DFT results

We ran r²SCAN+rVV10 on the reaction Mo(CO)6 → MoC6O6(NH2)* (in which the surface's Si-N bond parts, with what it took from the surface in brackets) at a full inhibitor layer of methanesulfonic acid (bound by MeSO3H + NH2* → CH3SO3* + NH3; 3.4 per nm²), less one molecule per cell, on non-crystalline Si3N4 with 4.3 surface NH2 and 4.3 surface NH per square nanometer (1.16 nm² cell) (remark: one patch of a glass that a learned potential made; the slab has a lower form) and found that its length of the reacting O–Si bond in the transition-state structure is 2.03 Å, its length of the reacting C–N bond in the transition-state structure is 1.45 Å and its length of the reacting Si–N bond in the transition-state structure is 1.99 Å.